Computed values

Crystal; System; Theory; Remark; C_Q(¹⁷O) [MHz]
amorphous InGaZnO4 (a-InGaZnO4); "O atom (bonded to 2 In and 1 Ga; 3.48 Å from the defect) at an O vacancy holding one H (charge -1; as H on metal; the missing O was bonded to 3 In and 1 Ga; nearest metals Ga at 1.5 Å, Zn at 1.9 Å, Ga at 2.2 Å, Zn at 3.2 Å and Ga at 3.3 Å)"; LAK on r2SCAN geometries; "such values missed their lab check; a learned potential made the glass; metals trap two of the electrons, and in HSE06 such forms are almost never as stable as charge +1"; 5.08